DFT results

ZrRuIn (Cmcm); PET-OMat-S (machine-learned potential); lowest optical phonon at the zone centre (negative if imaginary): 100.3 cm⁻¹